Calculations on CsCuScTe3 (P21/m) with r2SCAN+rVV10 yield an electron occupation of the 5p subshell per cesium atom of 6.0, a mean energy of the filled cesium 5p states measured from the Fermi level of -8.74 eV, an electron occupation of the 3d subshell per copper atom of 9.7, a mean energy of the filled copper 3d states measured from the Fermi level of -2.43 eV, an electron occupation of the 3d subshell per scandium atom of 1.7 and a mean energy of the filled scandium 3d states measured from the Fermi level of -1.87 eV. Calculations on Sr3AcMn2O8 (Amm2) with r2SCAN+U yield an electron occupation of the 3d subshell per manganese atom of 4.9, a mean energy of the filled manganese 3d states measured from the Fermi level of -4.68 eV, an electron occupation of the 6d subshell per actinium atom of 1.2, a mean energy of the filled actinium 6d states measured from the Fermi level of -3.86 eV, an electron occupation of the 5f subshell per actinium atom of 0.4 and a mean energy of the filled actinium 5f states measured from the Fermi level of -3.44 eV. With r2SCAN meta-GGA, we obtain for Sc4NBrCl4 (C2/m) an electron occupation of the 3d subshell per scandium atom of 1.8, a mean energy of the filled scandium 3d states measured from the Fermi level of -3.02 eV, an electron occupation of the 2p subshell per nitrogen atom of 4.2, a mean energy of the filled nitrogen 2p states measured from the Fermi level of -4.88 eV, an electron occupation of the 4p subshell per bromine atom of 5.5 and a mean energy of the filled bromine 4p states measured from the Fermi level of -5.34 eV. Calculations on Y8C3Se3S (#166) with r2SCAN meta-GGA yield an electron occupation of the 4d subshell per yttrium atom of 1.9, an electron occupation of the 2p subshell per carbon atom of 3.4, a mean energy of the filled carbon 2p states measured from the Fermi level of -2.00 eV, an electron occupation of the 4p subshell per selenium atom of 4.7, a mean energy of the filled selenium 4p states measured from the Fermi level of -4.23 eV and an electron occupation of the 3p subshell per sulfur atom of 4.6. With r2SCAN+rVV10, we obtain for CsTl2In3Br6 (#12) an electron occupation of the 5p subshell per cesium atom of 6.0, a Cs 5p-band center vs. VBM (occupied states) of -7.61 eV, an electron occupation of the 6s subshell per thallium atom of 1.9, a Tl 6s-band center vs. VBM (occupied states) of -4.14 eV, an electron occupation of the 6p subshell per thallium atom of 0.9 and an electron occupation of the 5s subshell per indium atom of 1.8. Calculations on Rb2K2Au2O (#71) with r2SCAN meta-GGA yield an electron occupation of the 4p subshell per rubidium atom of 6.0, a Rb 4p-band center vs. VBM (occupied states) of -11.01 eV, an electron occupation of the 3p subshell per potassium atom of 6.0, a K 3p-band center vs. VBM (occupied states) of -14.10 eV, an electron occupation of the 5d subshell per gold atom of 9.9 and an Au 5d-band center vs. VBM (occupied states) of -2.85 eV. Calculations on ZnGaON (#156) with r2SCAN meta-GGA yield an electron occupation of the 2p subshell per oxygen atom of 5.2, an O 2p-band center vs. VBM (occupied states) of -5.12 eV, an electron occupation of the 2p subshell per nitrogen atom of 4.5 and a N 2p-band center vs. VBM (occupied states) of -3.41 eV. With r2SCAN+U, we obtain for hexagonal FeInO3 an electron occupation of the 3d subshell per iron atom of 5.7, a Fe 3d-band center vs. VBM (occupied states) of -5.75 eV, an electron occupation of the 5s subshell per indium atom of 0.5, an In 5s-band center vs. VBM (occupied states) of -4.99 eV, an electron occupation of the 5p subshell per indium atom of 0.7 and an In 5p-band center vs. VBM (occupied states) of -3.36 eV. Calculations on Ba3LaY2Cu6O14 (#42) with r2SCAN meta-GGA yield an electron occupation of the 5p subshell per barium atom of 5.9, a mean energy of the filled barium 5p states measured from the Fermi level of -11.40 eV, an electron occupation of the 5d subshell per lanthanum atom of 1.2, a mean energy of the filled lanthanum 5d states measured from the Fermi level of -3.36 eV, an electron occupation of the 4f subshell per lanthanum atom of 0.2 and a mean energy of the filled lanthanum 4f states measured from the Fermi level of -2.46 eV. Calculations on C2H14N2O6P2 (P21/c) with r2SCAN+rVV10 yield an electron occupation of the 2p subshell per carbon atom of 2.9, a C 2p-band center vs. VBM (occupied states) of -4.45 eV, an electron occupation of the 1s subshell per hydrogen atom of 0.6, a H 1s-band center vs. VBM (occupied states) of -5.25 eV, an electron occupation of the 3p subshell per phosphorus atom of 1.5 and a P 3p-band center vs. VBM (occupied states) of -4.95 eV. Calculations on Co13Ni2 (#2) with r2SCAN meta-GGA yield an electron occupation of the 3d subshell per cobalt atom of 7.7, a mean energy of the filled cobalt 3d states measured from the Fermi level of -3.29 eV, an electron occupation of the 3d subshell per nickel atom of 8.8 and a mean energy of the filled nickel 3d states measured from the Fermi level of -2.39 eV. Calculations on La2Ag4In5 (#71) with r2SCAN meta-GGA yield an electron occupation of the 5s subshell per indium atom of 1.2, a mean energy of the filled indium 5s states measured from the Fermi level of -5.71 eV, an electron occupation of the 5p subshell per indium atom of 2.3 and a mean energy of the filled indium 5p states measured from the Fermi level of -2.73 eV. With r2SCAN meta-GGA, we obtain for Y6CdSi2S14 (#143) an electron occupation of the 4d subshell per yttrium atom of 1.7, an electron occupation of the 4d subshell per cadmium atom of 10, a Cd 4d-band center vs. VBM (occupied states) of -7.78 eV, an electron occupation of the 3p subshell per silicon atom of 2.2, an electron occupation of the 3p subshell per sulfur atom of 4.8 and a S 3p-band center vs. VBM (occupied states) of -2.27 eV. With r2SCAN+rVV10, we obtain for CsUOSe2 (P21/m) an electron occupation of the 5p subshell per cesium atom of 6.0, a Cs 5p-band center vs. VBM (occupied states) of -7.70 eV, an electron occupation of the 6d subshell per uranium atom of 2.1, a U 6d-band center vs. VBM (occupied states) of -3.04 eV, an electron occupation of the 5f subshell per uranium atom of 2.7 and a U 5f-band center vs. VBM (occupied states) of -1.25 eV. With r2SCAN+rVV10, we obtain for C5H15B10IO2 (#2) an electron occupation of the 2p subshell per carbon atom of 2.6, a C 2p-band center vs. VBM (occupied states) of -5.35 eV, an electron occupation of the 1s subshell per hydrogen atom of 0.8, a H 1s-band center vs. VBM (occupied states) of -3.96 eV, an electron occupation of the 2p subshell per boron atom of 2.1 and a B 2p-band center vs. VBM (occupied states) of -3.79 eV. Calculations on Mg30ZnVO32 (P4/mmm) with r2SCAN+U yield an electron occupation of the 3d subshell per zinc atom of 9.9, a Zn 3d-band center vs. VBM (occupied states) of -6.98 eV, an electron occupation of the 3d subshell per vanadium atom of 3.6, a V 3d-band center vs. VBM (occupied states) of -1.07 eV, an electron occupation of the 2p subshell per oxygen atom of 5.5 and an O 2p-band center vs. VBM (occupied states) of -4.85 eV.